1. Ti-Zn-Al compound TiZnAl (#194), -2% uniaxial strain along [1-100]: DFT (PBEsol) energy relative to the unstrained cell 4.056 meV/atom, uniaxial stress, positive in tension -4.395 GPa
2. ordered Hf$_{0.5}$Zr$_{0.5}$V$_{3}$Ge$_{2}$ (#38), +2.4% biaxial strain in the (001) plane, other dimensions held: DFT (PBEsol) energy relative to the unstrained cell 19.21 meV/atom, mean in-plane stress, positive in tension 8.048 GPa
3. ordered Si$_{0.5}$Sn$_{0.5}$ (#8), -0.5% biaxial strain in the (001) plane: r2SCAN meta-GGA energy relative to the unstrained cell 0.611 meV/atom, mean in-plane stress, positive in tension -0.646 GPa
4. ordered Ta$_{0.25}$Nb$_{0.75}$CoP (#6), +6.75% shear strain between [100] and [001]: DFT (PBEsol) energy relative to the unstrained cell 24.14 meV/atom, shear stress 9.282 GPa
5. Hg3ZnSe4 (Amm2), +1.5% biaxial strain in the (100) plane, other dimensions held: Stillinger-Weber (force field) energy relative to the unstrained cell 4.677 meV/atom, mean in-plane stress, positive in tension 1.828 GPa
6. LaYScAlO$_{6}$ (#146), -1.5% uniaxial strain along [11-20], other dimensions held: PET-MAD-S 1.6+D3(BJ) (machine-learned potential) energy relative to the unstrained cell 2.644 meV/atom, uniaxial stress, positive in tension -4.606 GPa
7. Cs-In compound CsIn$_{3}$ (#119), -1% uniaxial strain along [001]: PET-OMAD-S (machine-learned potential) energy relative to the unstrained cell 0.447 meV/atom, uniaxial stress, positive in tension -0.410 GPa
8. Fe$_{3}$B (iron boride) (#62), +1.5% uniaxial strain along [001]: HSE06 hybrid DFT (remark: doubtful) energy relative to the unstrained cell 1.507 meV/atom, uniaxial stress, positive in tension 2.087 GPa
9. AgCuHgSnTe4 (I-4), -3% uniaxial strain along [100]: SevenNet-0 (machine-learned potential) energy relative to the unstrained cell 1.485 meV/atom, uniaxial stress, positive in tension -0.452 GPa
10. BC8 Si, +3% uniaxial strain along [110]: LC-ωPBE energy relative to the unstrained cell 10.40 meV/atom, uniaxial stress, positive in tension 6.193 GPa
11. T-YNbO$_{4}$, +1% biaxial strain in the (001) plane: PET-MAD-S 1.6 (machine-learned potential) energy relative to the unstrained cell 2.425 meV/atom, mean in-plane stress, positive in tension 3.073 GPa
12. ordered In$_{0.625}$Al$_{0.375}$P$_{0.5}$Sb$_{0.5}$ (#160), +0.8% biaxial strain in the (0001) plane: DFT (PBEsol) energy relative to the unstrained cell 1.264 meV/atom, mean in-plane stress, positive in tension 0.902 GPa
13. Heusler FeCo$_{2}$Ge (#225), +2% biaxial strain in the (001) plane: CHGNet 0.3.0 (machine-learned potential) energy relative to the unstrained cell -1.385 meV/atom, mean in-plane stress, positive in tension -0.464 GPa
14. monoclinic fergusonite LuNbO$_{4}$, +2% uniaxial strain along [010]: MACE-MPA-0+D3(BJ) (machine-learned potential) energy relative to the unstrained cell 2.785 meV/atom, uniaxial stress, positive in tension 3.660 GPa
15. HfFe$_{6}$Ge$_{6}$ (hafnium iron germanide) (#191), -0.8% biaxial strain in the (10-10) plane: DFT (PBEsol) (remark: doubtful) energy relative to the unstrained cell 1.983 meV/atom
16. Ti-Ag-Ga compound TiAgGa (#194), +0.5% biaxial strain in the (0001) plane: r2SCAN meta-GGA (remark: doubtful) energy relative to the unstrained cell 0.657 meV/atom
17. Pb3STeSe (C2/m), +2.4% biaxial strain in (100), no Poisson relaxation: r²SCAN+rVV10 energy relative to the unstrained cell 11.29 meV/atom, mean in-plane stress, positive in tension 2.381 GPa
18. PbBi$_{2}$S$_{4}$ (lead bismuth sulfide) (#166), -3% biaxial strain in the (0001) plane: vdW-DF-C09 energy relative to the unstrained cell 13.96 meV/atom, mean in-plane stress, positive in tension -3.002 GPa
19. NaTaF$_{6}$ (sodium tantalum fluoride) (#225), +2% biaxial strain in the (111) plane: PET-OMat-S+D3(BJ) (machine-learned potential) energy relative to the unstrained cell 1.100 meV/atom, mean in-plane stress, positive in tension 0.473 GPa
20. Sn5S6Te4 (P3m1), +1.6% biaxial strain in the (0001) plane: r²SCAN+D3(BJ) (remark: doubtful) energy relative to the unstrained cell 4.368 meV/atom
21. Cs$_{3}$AuGe$_{4}$ (cesium gold germanide) (#59), -0.5% uniaxial strain along [010]: DFT (PBEsol) energy relative to the unstrained cell 0.066 meV/atom, uniaxial stress, positive in tension -0.108 GPa
22. AgAlO2 (P63/mmc), +6.75% shear strain between [0001] and [11-20]: SOGGA11 energy relative to the unstrained cell 1.684 meV/atom, shear stress 0.736 GPa
23. YGe$_{2}$TaO$_{8}$ (#119), +4.5% uniaxial strain along [001]: CHGNet 0.3.0 (machine-learned potential) energy relative to the unstrained cell 21.00 meV/atom, uniaxial stress, positive in tension 12.28 GPa
24. CdHg3Zn3Te7 (R3m), +2.4% biaxial strain in the (0001) plane: SevenNet-l3i5 (machine-learned potential) energy relative to the unstrained cell 8.197 meV/atom, mean in-plane stress, positive in tension 1.577 GPa